Calculated properties

Q: What does transition-state theory on HSE06-D3(BJ)//r2SCAN+rVV10 give for the reaction O-Sb(OEt)2* + H2O → O-Sb(OH)(OEt)* + EtOH (co-reactant's ligand exchange; following O-H* + Sb(OEt)3 → O-Sb(OEt)2* + EtOH; the grafted Sb is bonded to one O of the surface) on hydroxylated (101) surface of α-cristobalite SiO₂, 4.9 OH nm⁻², all single silanols (1.63 nm² cell) (remark: r2SCAN+rVV10 missed its lab check on barriers; the products lie above the transition state)?
A: The log10 k (s⁻¹) for barrier crossing from the adsorbed state, 300 °C is 4.4 and the log10 k (s⁻¹) for barrier crossing from the adsorbed state, 400 °C is 5.6.

Task: estimate the transition-state theory on r2SCAN+rVV10 result for the reaction N-H* + Sn(iPr)(NMe2)3 → N-Sn(iPr)(NMe2)2* + HNMe2 (first ligand exchange) on β-Si₃N₄(0001) with NH₂ at 6.0 × 10¹⁴ cm⁻² and NH at 6.0 × 10¹⁴ cm⁻² (1.50 nm² cell) (remark: this method missed its lab check on barriers).
Answer: log10 k for the surface reaction of the adsorbed reactant (k in s⁻¹, 100 °C) -0.9, log10 k for the surface reaction of the adsorbed reactant (k in s⁻¹, 200 °C) 1.9, log10 k for the surface reaction of the adsorbed reactant (k in s⁻¹, 300 °C) 3.8 and log10 k for the surface reaction of the adsorbed reactant (k in s⁻¹, 400 °C) 5.1